Simulation summary

Calculations on the (010) facet of MgNi2As (Cmcm) (14.4 Å slab) with PBEsol yield a calculated band gap Eg of 0.00 eV.
Calculations on the (110) facet of MgZrRhZn (F-43m) (4.5 Å slab) with PBEsol yield a calculated band gap Eg of 0.00 eV.
Calculations on the (100) facet of ZrNbGa (I4/mmm) (3.8 Å slab) with r2SCAN yield a calculated band gap Eg of 0.00 eV.
Calculations on a (001) film of La4GeSb (about 9 Å thick (on the ordered crystal's own axes)) with r2SCAN yield a calculated band gap Eg of 0.00 eV.
With HSE06, we obtain for MgYAu2 (P6_3/mmc) a calculated band gap Eg of 0.00 eV.
With HSE06, we obtain for the (11-20) facet of Zr3NbC2N2 (P-6m2) (6.3 Å slab) a calculated band gap Eg of 0.00 eV.
With optB88-vdW, we obtain for Mg3YLu2Ir2Au (Amm2) a calculated band gap Eg of 0.00 eV.
Calculations on the (100) facet of MgSc2Au2 (P4/mbm) (11.5 Å slab) with HSE06 yield a calculated band gap Eg of 0.00 eV.
With HSEsol, we obtain for the (110) facet of CaYPt2 (Fm-3m) (12.1 Å slab) a calculated band gap Eg of 0.00 eV.
With CAM-B3LYP, we obtain for RbMgAs (P4/nmm) a calculated band gap Eg of 4.24 eV.
With HLE17, we obtain for the (010) facet of MnPdTe4 (C2/m) (6.0 Å slab) a calculated band gap Eg of 0.00 eV.
Calculations on CsKNa2Se2 (P2_1/m) with GW (G₀W₀@PBEsol) yield a calculated band gap Eg of 3.35 eV.
With HSE06, we obtain for the (11-20) surface of Ga3Al2N3P2 (R3m) (5.1 Å film) a calculated band gap Eg of 1.67 eV.
Calculations on NiPtAg4Cu10 (Pm) with BLYP yield a calculated band gap Eg of 0.00 eV.
Calculations on the (10-10) surface of Ca3PtGa3Sn2 (P-62m) (18.7 Å film) with PBEsol yield a calculated band gap Eg of 0.00 eV.
With rev-vdW-DF2, we obtain for Cu4Sb4Se3STe4 (Pm) a calculated band gap Eg of 0.27 eV.